## wurtzite CoO(0001) with 5.7 bridging OH per nm² (a model of native cobalt oxide), tricarbonyl(trimethylenemethane)ruthenium adsorbed on a full inhibitor layer of aniline (bound by aniline + OH* → C6H6N* + H2O; 3.6 per nm²), 1.40 nm² cell, gas at 10 Pa
transition-state theory on r2SCAN+rVV10 results
remark: not checked against measurements; with estimated vibrations
log10 of the equilibrium fractional coverage by the intact molecule, ignoring reactions (250 °C): -7.8

## (0001)-oriented Ru with a (2×2) superstructure of hcp-bound O (one O per four surface Ru atoms), tetrakis(dimethylamido)hafnium adsorbed on a full inhibitor layer of aniline (bound by aniline → C6H6N* + ½ H2; 4.0 per nm²), less one molecule per cell,, 1.76 nm² cell, gas at 10 Pa
transition-state theory on rev-vdW-DF2//r2SCAN+rVV10 results
remark: not checked against measurements; with estimated vibrations
log10 of the equilibrium fractional coverage by the intact molecule, ignoring reactions (250 °C): -7.4

## W(110)-(2×1)-O (0.5 ML, threefold hollow sites), tetrakis(dimethylamido)hafnium adsorbed on a full inhibitor layer of (dimethylamino)trimethylsilane (bound by SiMe3(NMe2) → SiC3H9* + C2H6N*; 1.2 per nm²), 1.70 nm² cell, gas at 10 Pa
transition-state theory on r2SCAN+rVV10 results
remark: not checked against measurements; with estimated vibrations
log10 of the equilibrium fractional coverage by the intact molecule, ignoring reactions (250 °C): -7.3

## clean TiN(100), tricarbonyl(trimethylenemethane)ruthenium adsorbed on a full inhibitor layer of pinacolborane (bound by HBpin → HBpin*; 2.2 per nm²), 1.78 nm² cell, gas at 10 Pa
transition-state theory on optB88-vdW//r2SCAN+rVV10 results
remark: not checked against measurements; with estimated vibrations
log10 of the equilibrium fractional coverage by the intact molecule, ignoring reactions (250 °C): -9.5

## m-HfO₂(1̄11) with surface hydroxyls present as bridging OH (2.3 nm⁻²) and terminal OH (2.3 nm⁻²), MoCl5 adsorbed on a full inhibitor layer of aniline (bound by aniline + OH* → C6H6N* + H2O; 4.6 per nm²), 1.31 nm² cell, gas at 10 Pa
transition-state theory on HSE06-D3(BJ)//r2SCAN+rVV10 results
remark: not checked against measurements; with estimated vibrations
log10 of the equilibrium fractional coverage by the intact molecule, ignoring reactions (400 °C): -8.6

## amorphous SiO₂ surface with an OH density of 4.1 nm⁻², dicarbonyl(cyclopentadienyl)(ethyl)ruthenium adsorbed on a full inhibitor layer of bis(dimethylamino)dimethylsilane (bound by SiMe2(NMe2)2 + H* → SiC4H12N* + C2H7N; 2.1 per nm²), 1.45 nm² cell, gas at 10 Pa
transition-state theory on ωB97M-V//r2SCAN+rVV10 results
remark: not checked against measurements; one patch of a glass that a learned potential made; the slab has a lower form; with estimated vibrations
log10 of the equilibrium fractional coverage by the intact molecule, ignoring reactions (250 °C): -6.8

## bare Cu(111), tris(dimethylamino)silane adsorbed on a full inhibitor layer of aniline (bound by aniline → C6H6N* + ½ H2; 5.4 per nm²), 1.48 nm² cell, gas at 10 Pa
transition-state theory on optB88-vdW//r2SCAN+rVV10 results
remark: not checked against measurements; with estimated vibrations
log10 of the equilibrium fractional coverage by the intact molecule, ignoring reactions (250 °C): -9.2

## β-Si3N4(0001) with 6.0 OH and 6.0 NH per nm², carrying the product of O-H* + Ru(dmpd)2 → O-Ru(dmpd)* + Hdmpd, H2 adsorbed, 1.50 nm² cell, gas at 10 Pa
transition-state theory on ωB97M-V//r2SCAN+rVV10 results
remark: not checked against measurements; the precursor's own reaction is doubtful; the slab has a lower form
log10 of the equilibrium fractional coverage by the intact molecule, ignoring reactions (250 °C): -8.9